Calculated properties

substitutional Ru at the Ir site of the Σ5 (310)[001] symmetric tilt grain boundary in CsCl-type IrAl, solute replacing Ir at 2.1 Å from the GB plane, coverage of 1 atom per 0.85 nm² / r²SCAN (remark: not checked against measurements) / segregation energy relative to a substitutional site in bulk IrAl (negative = favorable segregation): 0.63 eV